Within r2SCAN, CaNi4Sn12 [Im-3] is found to have an average partial charge on calcium by Bader partitioning of 1.37 e, an average partial charge on nickel by Bader partitioning of -0.59 e and an average partial charge on tin by Bader partitioning of 0.08 e.